Calculated properties

According to r²SCAN, monoclinic Ba-Pd-Ag compound Ba4Pd2Ag5 in P2/m, No. 10 has a Drude plasma frequency of 3.10 eV, a Fermi velocity v_F (rms) of 5.38 ×10⁵ m/s, a λ × ρ_0 of 29.0 ×10⁻¹⁶ Ω m², a smallest principal plasma frequency of 2.65 eV, a maximum plasma energy ħω_p of 3.71 eV and a ρ × λ (best axis) of 20.3 ×10⁻¹⁶ Ω m². At the r²SCAN level, monoclinic lanthanum yttrium carbide (La2YC6) in C2/m, No. 12 shows a Drude plasma frequency of 5.58 eV, a Fermi velocity v_F (rms) of 7.85 ×10⁵ m/s, a λ × ρ_0 of 13.2 ×10⁻¹⁶ Ω m², a smallest principal plasma frequency of 5.13 eV, a maximum plasma energy ħω_p of 6.37 eV and a ρ × λ (best axis) of 10.4 ×10⁻¹⁶ Ω m². According to r²SCAN, hexagonal Pd-Cd-In compound PdCd2In in P6_3/mmc, No. 194 has a Drude plasma frequency of 6.39 eV, a Fermi velocity v_F (rms) of 11.3 ×10⁵ m/s, a λ × ρ_0 of 14.1 ×10⁻¹⁶ Ω m², a smallest principal plasma frequency of 4.70 eV, a maximum plasma energy ħω_p of 7.08 eV and a ρ × λ (best axis) of 12.0 ×10⁻¹⁶ Ω m². At the r²SCAN level, MnRh3Ge2 in P63/mmc shows a Drude plasma frequency of 4.83 eV, a Fermi velocity v_F (rms) of 5.51 ×10⁵ m/s, a λ × ρ_0 of 12.7 ×10⁻¹⁶ Ω m², a smallest principal plasma frequency of 3.26 eV, a maximum plasma energy ħω_p of 5.45 eV and a ρ × λ (best axis) of 9.93 ×10⁻¹⁶ Ω m².